Simulation summary

With GGA-PBEsol, we obtain for the (010) surface of GaAlAsP (Cm) (11.8 Å film) a specific surface energy of 0.84 J m-2.
Calculations on the (010) surface of C2GeSi5 (Cm) (7.1 Å film) with GGA-PBE yield a specific surface energy of 0.88 J m-2.
Calculations on the (100) tetragonal ThPt2Si2 surface (P4/nmm, No. 129) (d_slab = 6.4 Å) with r²SCAN+SOC (remark: doubtful: it includes the strain energy of another functional's geometry) yield a specific surface energy of 1.58 J m-2.
Calculations on the (111) gold surface (d_slab = 14.2 Å) with PBE+D4 (remark: doubtful: it includes the strain energy of another functional's geometry) yield a specific surface energy of 1.33 J m-2. Experiment gives Au (Fm-3m) a mean surface energy of 1.35 J/m² (solid-vapor).
With GGA-PBEsol, we obtain for the (110) orthorhombic NaAuPb surface (Fmmm, No. 69) (d_slab = 9.8 Å) a specific surface energy of 0.49 J m-2.
With MACE-MPA-0 (machine-learned potential), we obtain for the (101) rutile germanium oxide surface (d_slab = 7.3 Å) a specific surface energy of 1.43 J m-2.
With PET-OMat-S (machine-learned potential), we obtain for the (001) surface of NbIrSi (Pnma) (14.5 Å film) a specific surface energy of 2.63 J m-2.
Calculations on the (100) pyrite-type palladium diselenide surface (d_slab = 12.4 Å) with PET-OMat-S (machine-learned potential) yield a specific surface energy of 0.20 J m-2.
With GGA-PBE, we obtain for the (010) monoclinic PdNiGe2 surface (P21/m, No. 11) (d_slab = 3.5 Å) (remark: doubtful: it includes the strain energy of another functional's geometry) a specific surface energy of 1.07 J m-2.
Calculations on the (100) tetragonal CsLiTeO4 surface (I-4, No. 82) (d_slab = 12.1 Å) with PBE+D3(BJ) (remark: doubtful: it includes the strain energy of another functional's geometry) yield a specific surface energy of 0.35 J m-2.
Calculations on the (110) B2 caesium bromide surface (d_slab = 6.0 Å) with GGA-PBEsol yield a specific surface energy of 0.15 J m-2.
With r²SCAN, we obtain for the (10-10) rhombohedral chromic fluoride surface (R-3c, No. 167) (d_slab = 7.1 Å) (remark: doubtful: it includes the strain energy of another functional's geometry) a specific surface energy of 1.42 J m-2.
With GGA-PBEsol, we obtain for the (0001) dhcp cobalt metal surface (d_slab = 13.9 Å) a specific surface energy of 2.49 J m-2. As measured, Co (Fm-3m) has a mean surface energy of 2.282 J/m² (high temperature, near melting point).
Calculations on the (10-10) trigonal Ni2In3 surface (P-3m1, No. 164) (d_slab = 7.5 Å) with GGA-PBE (remark: doubtful: it includes the strain energy of another functional's geometry) yield a specific surface energy of 1.17 J m-2.
With PET-OMat-S (machine-learned potential), we obtain for the (010) orthorhombic ZrPtSi2 surface (Pmc21, No. 26) (d_slab = 13.9 Å) a specific surface energy of 2.10 J m-2.
With GGA-PBEsol, we obtain for the (11-20) rhombohedral ordered CdSe0.2Te0.8 surface (R3m, No. 160) (d_slab = 4.5 Å) a specific surface energy of 0.23 J m-2.
With r²SCAN, we obtain for the (10-10) rhombohedral WTeO6 surface (R-3, No. 148) (d_slab = 7.3 Å) (remark: doubtful: it includes the strain energy of another functional's geometry) a specific surface energy of 1.03 J m-2.
With GGA-PBE, we obtain for the (11-20) surface of TaP (P-6m2) (10.0 Å film) a specific surface energy of 2.55 J m-2.
With PET-OMat-S (machine-learned potential), we obtain for the (100) tetragonal TiCd surface (P4/nmm, No. 129) (d_slab = 5.7 Å) a specific surface energy of 1.16 J m-2.
With SevenNet-l3i5 (machine-learned potential), we obtain for the (001) β-iron monoboride surface (Pnma, No. 62) (d_slab = 5.9 Å) a specific surface energy of 2.66 J m-2.
With GGA-PBE, we obtain for the (001) orthorhombic cobalt monoboride surface (Pnma, No. 62) (d_slab = 7.8 Å) a specific surface energy of 3.09 J m-2.
With PET-OMat-S (machine-learned potential), we obtain for the (11-20) rhombohedral silver chromium disulfide surface (R3m, No. 160) (d_slab = 3.5 Å) a specific surface energy of 0.37 J m-2.
With r²SCAN+D3(BJ), we obtain for the (010) monoclinic In2AlP3 surface (Cc, No. 9) (d_slab = 10.5 Å) (remark: doubtful: it includes the strain energy of another functional's geometry) a specific surface energy of 0.86 J m-2.
Calculations on the (110) surface of zinc-blende BP (F-43m) (9.6 Å film) with PBEsol+D3 (remark: doubtful: it includes the strain energy of another functional's geometry) yield a specific surface energy of 2.47 J m-2.